When diffusion of the pair of substitutional Mg and a vacancy on Cu sites along the Σ5 (310)[001] symmetric tilt grain boundary in θ-CuAl2 is calculated with RPBE (remark: not checked against measurements; the defect's lowest form includes an antisite, and might come apart), the segregation energy of the defect from the CuAl2 lattice interior (negative = trapped at the boundary) is -0.47 eV.